Simulation summary

1. tetragonal WSi$_2$ (I4/mmm), Si on W's site paired with one W vacancy: r2SCAN (remark: not checked against measurements; a lower path may exist) activation volume of migration in the basal plane 9.2 Å^3, ν* (Vineyard), ⊥ c 17 THz, absolute value of the imaginary vibrational frequency at the transition state for diffusion within the basal plane 3.2 THz